Q: What does r2SCAN+rVV10 give for PbCuF4 (C2/c)?
A: The magnetic moment is 0.00 μB/atom.

Q: What does vdW-DF3-opt2 give for GeAs2Te4 (R3m, no. 160)?
A: The magnetic moment is 0.00 μB/atom.

Q: What does PBE give for PrAsOS2 (P2_1/c, no. 14) (remark: 4f moments left out)?
A: The magnetic moment is 0.00 μB/atom.

Task: estimate the r²SCAN result for Ni6Co2MgCa3 (Pm, no. 6).
Answer: magnetic moment 0.39 μB/atom